Simulation summary

At the HSE06 level, Li on Ga's site next to N on O's site in β-Ga2O3 in C2/m (charge +2, spin 1/2, on the Ga site with 4 O at a mean 1.84 Å and the O site with 3 Ga at a mean 1.87 Å, about C1 symmetry, nucleus: O with 4 Ga at 1.88 to 2.10 Å, 3.63 Å from the atom with the most spin) shows an isotropic ¹⁷O HFCC of -6.75 MHz, a ¹⁷O anisotropic HFCC A_aniso (A∥ = A_iso + 2A_aniso) of -1.22 MHz, a ¹⁷O nuclear quadrupole coupling e²Qq/h of -2.48 MHz, a quadrupolar asymmetry parameter η_Q of 0.25, a net unpaired spin inside the atomic Voronoi polyhedron of 0.007 electrons and an atomic s spin population ρ_s (PAW sphere) of 0.001 electrons.
According to DD-PBE0 on HSE06 geometries, La_Hf–C_O in hafnium zirconate in Pc (polar orthorhombic phase, Hf and Zr in alternate (001) planes, charge 0, spin 1/2, on the O site with 2 Hf and 2 Zr at a mean 2.19 Å, about C1 symmetry, nucleus: O with 2 Hf at 2.13 to 2.24 Å and 2 Zr at 2.17 to 2.41 Å, 2.55 Å from the atom with the most spin) (remark: this charge is never the stable one) has an isotropic ¹⁷O HFCC of -16.9 MHz, a ¹⁷O anisotropic HFCC A_aniso (A∥ = A_iso + 2A_aniso) of -6.97 MHz, a ¹⁷O nuclear quadrupole coupling e²Qq/h of -1.09 MHz and a net unpaired spin inside the atomic Voronoi polyhedron of 0.044 electrons.